DFT results

At the MS2 level, Nb4Au in Fmmm, orthorhombic shows a calculated Eg of 0.00 eV. According to LDA, ZnAl4P4S in R3m, rhombohedral has a calculated Eg of 1.47 eV. According to HSE06, AgCd2GaO4 in C2 has a calculated Eg of 1.10 eV. According to HSE06, Sc3Rh2Pt in P4/mmm, tetragonal (-2% biaxial strain in the (001) plane) has a calculated Eg of 0.00 eV. According to SCAN0, HgZnSe2 in Ima2 has a calculated Eg of 1.63 eV. At the HISS+SOC level, LiZrNiIn in P4/nmm, tetragonal shows a calculated Eg of 0.00 eV. According to DD-r2SCANH, C12H12O4 in C2/m, monoclinic has a calculated Eg of 8.14 eV. According to r2SCAN, CoTaMo4 in Cmmm, orthorhombic has a calculated Eg of 0.00 eV.